a dilute alloy of Pt in Cu was studied in r2SCAN, where its composition dependence of the stacking fault energy ∂γ_SFE/∂c equals 1.49 mJ/m² per at.%, its stacking fault energy of the pure metal equals 51.1 mJ/m² and its ΔV per solute atom equals 4.86 Å3.